Simulation summary

monoclinic Sc2IrGe3 [Cm, monoclinic], 193Ir Mössbauer spectrum
functional: r2SCAN
Ir Mössbauer isomer shift with respect to iridium metal: 0.43 mm/s

tetragonal ordered IrGa0.5Al0.5 [P4/mmm, tetragonal], 193Ir Mössbauer spectrum
functional: r2SCAN
Ir Mössbauer isomer shift with respect to iridium metal: -0.91 mm/s

cubic ScRuIrAl [F-43m, cubic], 193Ir Mössbauer spectrum
functional: r2SCAN
Ir Mössbauer isomer shift with respect to iridium metal: 0.27 mm/s
Ir quadrupole splitting: 0.00 mm/s

CoIrPt2 [R3m], 193Ir Mössbauer spectrum
functional: r2SCAN
Ir Mössbauer isomer shift with respect to iridium metal: 0.14 mm/s

Ba8IrAu3 [C222], 193Ir Mössbauer spectrum
functional: r2SCAN
Ir Mössbauer isomer shift with respect to iridium metal: 3.11 mm/s

Zr8Co2IrCu [C222], 193Ir Mössbauer spectrum
functional: r2SCAN
Ir Mössbauer isomer shift with respect to iridium metal: 2.78 mm/s

Ba6IrPd [C2/m], 193Ir Mössbauer spectrum
functional: r2SCAN+rVV10
Ir Mössbauer isomer shift with respect to iridium metal: 3.12 mm/s

trigonal Ba2IrGa6 [P-3m1, trigonal], 193Ir Mössbauer spectrum
functional: r2SCAN
Ir Mössbauer isomer shift with respect to iridium metal: 0.41 mm/s